{"formula": "Ru", "sg": "P63/mmc", "xc": "PBEsol + non-self-consistent spin-orbit coupling on rescaled r2SCAN geometries", "remark": "not checked against measurements", "bulk ballistic conductance per area at 300 K (along [0001]) [×10¹⁵ S/m²]": 1.66}